First-principles data

Q: What does r2SCAN give for Cu1 Pd1 Sc1 (space group Cmcm) (remark: metallic, and in good metals electrons carry most of the heat)?
A: The electronic thermal conductivity by Wiedemann Franz at 300 K is 39 W/(m K), the bulk over shear modulus is 3.40, the longitudinal sound speed is 4.85 km/s, the transverse sound speed is 2.23 km/s, the mean sound speed is 2.51 km/s, the Debye temperature is 295 K and the minimum lattice thermal conductivity is 0.81 W/(m K).

Task: estimate the r2SCAN result for Cu1 Fe1 Ta4 (space group P4/mcc).
Answer: resistivity times mean free path along worst axis 25.8 ×10⁻¹⁶ Ω m²

Q: What does r2SCAN give for Rh5 Ti6 V1 (space group Immm)?
A: The interband ε2 (0.5 eV) is 67, the interband ε2 (0.75 eV) is 53, the interband ε2 (1 eV) is 47, the interband ε2 (1.25 eV) is 47, the interband ε2 (1.5 eV) is 42 and the interband ε2 (2 eV) is 24.

Q: What does r2SCAN give for Cu1 Zn3 (space group P63/mmc)?
A: The wavelength (dip in reflectance) is 660 nm and the reflectance (dip in reflectance) is 30 %.